DFT results

compound & space group & system & theory & result \\
\hline
Nb6FeAl2 & P-62m, No. 189 & - & OFR2 & near-Fermi-level density of states (DOS, window half-width ≈ 0.2 eV) 0.697 states/eV per atom \\
Co2Pt4AuCu & P4mm, No. 99 & +3% equibiaxial strain in (110) & OFR2 & near-Fermi-level density of states (DOS, window half-width ≈ 0.2 eV) 0.826 states/eV per atom; degree of spin polarisation around EF -45.19 %; maximum site-projected spin moment 2.009 μ_B \\
Ta3Co3Al2 & R32, No. 155 & - & DFT-HSE06 & near-Fermi-level density of states (DOS, window half-width ≈ 0.2 eV) 0.504 states/eV per atom \\
Cu2CdSnSe4 & Pmm2 & +4.5% shear strain between [001] and [010] & TM & near-Fermi-level density of states (DOS, window half-width ≈ 0.2 eV) 0.077 states/eV per atom \\